Q: What does PBEsol on HSE06 geometries give for a substitutional boron impurity at the gallium site adjacent to a substitutional manganese impurity at the gallium site in α-gallium mononitride (charge -1, spin 5/2, about C1 symmetry, nucleus: Ga with 4 N at 1.91 to 1.96 Å, 3.2 Å from the atom with the most spin)?
A: The e²qQ/h for ⁶⁹Ga is -8.54 MHz and the Voronoi spin population of the atom is 0.009 electrons.